Computed values

Compound & Symmetry & Theory & Mean density of states in a window of roughly ±0.2 eV centred on E$_F$ [states/eV per atom] \\
\hline
Ti3VC2N2 & R3m & DFT (PBE) & 0.403 \\